Calculated properties

r²SCAN shifted to the HSE06 gap run on ordered In₀.₅Al₀.₅N in Pna2₁ finished: refractive index n (λ → ∞) = 2.26, high-frequency dielectric constant = 5.09, RI at 589 nm = 2.36, zero-frequency electronic birefringence Δn(0) = 0.054, double refraction for 589 nm light = 0.068, Vd = 13
r²SCAN shifted to the HSE06 gap run on Na2ZnP2O7 in P42/mnm finished: refractive index n (λ → ∞) = 1.55, high-frequency dielectric constant = 2.41, RI at 589 nm = 1.56, zero-frequency electronic birefringence Δn(0) = 0.004, double refraction for 589 nm light = 0.004, Vd = 76
r²SCAN shifted to the HSE06 gap + spin-orbit coupling run on Pb₂MgB₂O₆ in C2/m finished: refractive index n (λ → ∞) = 2.16, high-frequency dielectric constant = 4.69, RI at 589 nm = 2.25, zero-frequency electronic birefringence Δn(0) = 0.176, double refraction for 589 nm light = 0.211, Vd = 18
r²SCAN shifted to the HSE06 gap run on GaNaK₂O₃ in Cmme finished: refractive index n (λ → ∞) = 1.66, high-frequency dielectric constant = 2.75, RI at 589 nm = 1.69, zero-frequency electronic birefringence Δn(0) = 0.017, double refraction for 589 nm light = 0.019, Vd = 33
r²SCAN shifted to the HSE06 gap run on CsKLiH3 in P21/m finished: refractive index n (λ → ∞) = 1.60, high-frequency dielectric constant = 2.55, RI at 589 nm = 1.64, zero-frequency electronic birefringence Δn(0) = 0.033, double refraction for 589 nm light = 0.036, Vd = 19
r²SCAN+rVV10 shifted to the HSE06 gap run on Zn₃Cs₂GeP₄ in C222 finished: refractive index n (λ → ∞) = 2.82, high-frequency dielectric constant = 7.93, RI at 589 nm = 3.11, zero-frequency electronic birefringence Δn(0) = 0.298, double refraction for 589 nm light = 0.512, photon energy at which the direct absorption coefficient reaches 1 μm⁻¹ = 1.70 eV
r²SCAN shifted to the HSE06 gap run on Y2WO6 in P2/c finished: refractive index n (λ → ∞) = 2.10, high-frequency dielectric constant = 4.40, RI at 589 nm = 2.15, zero-frequency electronic birefringence Δn(0) = 0.090, double refraction for 589 nm light = 0.104, Vd = 31
r²SCAN+rVV10 shifted to the HSE06 gap run on InNdBa₃S₆ in R3̄c finished: refractive index n (λ → ∞) = 2.34, high-frequency dielectric constant = 5.47, RI at 589 nm = 2.46, zero-frequency electronic birefringence Δn(0) = 0.093, double refraction for 589 nm light = 0.121, Vd = 14